First-principles data

crystal	case	theory	remark	result
amorphous ZrO2 between TiN(001) electrodes with 5.2 more O per nm²	Zr atom (bonded to 5 O at 2.05 to 2.18 Å and 1 N at 2.72 Å; 2.4 Å from the defect's centre; 2.7 Å into the amorphous ZrO2 from the electrode's outer plane) at an O vacancy (1.9 Å into the amorphous ZrO2 from the electrode's outer plane) in a stack	LAK ΔSCF on r2SCAN geometries	atoms' shifts narrowly missed their lab check; one small model of the interface; a lower structure may be missing; a final state screened by an electron from the metal, up to 1 eV under the poorly screened one; the shift's zero is unsure by a few tenths of an eV	Zr 3d binding energy minus its average over sites 3 to 5.5 Å from the metal in amorphous ZrO2 without the defect -0.40 eV
TaBr5* → TaBr4* + Br* on the Al-terminated Al3Ta(110) surface with 3.6 CH3CH(CH2)CH3/nm² preadsorbed	1.4 nm² of surface per periodic cell	harmonic transition-state theory on RPBE//rev-vdW-DF2	the layer rearranges into a higher form than its reference, and a lower one may exist; any barrier to entering the layer is left out; may be too fast, as any rise to the separated fragments isn't counted	log₁₀ of the reaction probability per gas-surface collision at 300 °C, without blocking by the layer -21.2
Ga-Zn-O in the amorphous phase (Ga:Zn at. ratio 5:1)	O atom (bonded to 3 Ga; 2.85 Å from the defect) at an O vacancy (charge 0; the missing O was bonded to 3 Ga; nearest metals Ga at 1.5 Å, Ga at 1.5 Å, Ga at 2.0 Å, Ga at 3.2 Å and Zn at 3.3 Å)	r²SCAN	not checked against measurements; a learned potential made the glass; with the core hole its sign may differ	initial-state O 1s core-level binding energy shift relative to the O average in the defect-free film -0.15 eV; initial-state O 1s core-level shift (CLS) from the same atom's binding energy in the pristine structure -0.49 eV
a bilayer of MoSSe (S-Mo-Se from the bottom) on MoSSe (Se-Mo-S from the bottom) in AbA AbA stacking	at +4% biaxial strain, sites lettered from the bottom, anions in capitals	rev-vdW-DF2	not checked against measurements; sensitive to the choice of valence shells	total energy relative to the AbA BcB configuration 90.12 meV per unit cell; interlayer separation measured between the facing planes of atoms 3.606 angstrom
reaction ZrCpCl3* + H* → ZrCpCl2* + HCl* on Si-terminated ZrSi2(021) (axes c < a < b)	-	RPBE//rev-vdW-DF2	this method puts whole depositions too far uphill	reaction energy with each species adsorbed separately 1.03 eV
dicobalt hexacarbonyl tert-butylacetylene adsorbed on α-cristobalite SiO2(101) with 4.9 F per nm²	non-dissociative adsorption, θ = 0.61 nm⁻²	HSE06-D3//r2SCAN+rVV10	not checked against measurements	adsorption energy, negative when adsorption is favourable -0.74 eV
In-Ga-Zn oxide (amorphous, 3:1:1 metal atomic ratio)	O atom (bonded to 2 Ga and 1 Zn; 2.64 Å from the defect) at an O vacancy (charge 0; the missing O was bonded to 2 In and 1 Ga; nearest metals In at 1.6 Å, Ga at 1.7 Å, In at 2.2 Å, In at 3.1 Å and Zn at 3.5 Å)	HSE06 on r2SCAN geometries	such values missed their lab check; a learned potential made the glass	¹⁷O quadrupolar coupling constant C_Q 5.99 MHz
amorphous In-Ga-Zn oxide (In:Ga:Zn = 2:1:3)	Zn atom (bonded to 4 O; 3.95 Å from the defect) at interstitial H (charge -1; as a hydroxyl; nearest metals Zn at 2.4 Å, Zn at 2.5 Å, Ga at 2.5 Å, In at 2.8 Å and Ga at 3.0 Å)	HSE06 on r2SCAN geometries	such values missed their lab check; a learned potential made the glass; metals trap two of the electrons, and in HSE06 such forms are almost never as stable as charge +1; includes a lasting rearrangement of the glass	⁶⁷Zn NQCC (C_Q) 19.0 MHz
F-substituted rutile GeO2(110) (initially bare, 5.6 O/nm² replaced, 2 F per O)	reaction O(surface) + 2 HF(g) → 2 F(surface) + H2O(g), simulation cell with a 1.07 nm² cross-section parallel to the surface	RPBE//r2SCAN+rVV10	not checked against measurements; sensitive to the slab's thickness	average reaction energy from zero to this coverage -0.58 eV; mean reaction energy between 3.7 nm⁻² and this coverage -0.21 eV
a shorted capacitor of polar (Pca21) Hf0.5Zr0.5O2 (111) between Ru(0001) electrodes	6 cation planes thick, ordered alloy, hcp Ru strained to fit the film, abrupt single-domain model, polarization counted from cubic fluorite, with Ge in place of all the outermost cations at its top interface, at the top electrode	r2SCAN+rVV10	this method missed its lab check; includes any change in the interface's bonding	Φn(P away from electrode) − Φn(P toward electrode) 0.20 eV; effective screening length λ_eff 0.029 angstrom
Ru36Al24C40 (amorphous)	melt-quenched, static structure	r2SCAN + Kubo-Greenwood on PBEsol geometries	this method missed its lab check on glasses; the true value may be far higher, owing to localization; some light atoms bonded to each other; not fully relaxed; a learned potential made the glass	residual electrical resistivity ρ_res 395 uOhm cm
the reaction Mo(NH3)Br* → Mo(HBr)(NH2)* on Mo/N-terminated β-Mo2N(001)	-	optB88-vdW//rev-vdW-DF2	the same calculation in rev-vdW-DF2 missed its lab check; the path's real top is probably higher; only an estimate, as no saddle converged	activation barrier relative to the adsorbed reactant 2.60 eV